Simulation summary

Within HSE06 hybrid DFT, FeZnAgF6 (P-31c) is found to have a highest Fe on-site moment magnitude within atom-centered spheres of 4.12 Bohr magnetons.

Within r2SCAN+U, CrMnSr2O6 (P4/mmm) is found to have a CIE L* of 56, a color coordinate a* of -1, a CIELAB b* of -5 and a C* (CIELAB color) of 5.